GW (G₀W₀@PBE) run on wurtzite cadmium(II) selenide finished: calculated band gap = 1.3 eV; vs observed: band gap 1.73 eV (bulk)
GGA-PBEsol run on α-MoSi2 [I4/mmm], at 4 GPa finished: calculated band gap = 0.0 eV
LDA run on α-Zn3P2 [P42/nmc], -1% biaxial strain in the (001) plane finished: calculated band gap = 0.3 eV; vs observed: unstrained Zn3P2 (P42/nmc): band gap 1.5 eV (300 K, direct)
rev-vdW-DF2 run on monoclinic Mo4SSeTe6 [Pm, monoclinic], -1.5% uniaxial strain parallel to [010] finished: calculated band gap = 0.6 eV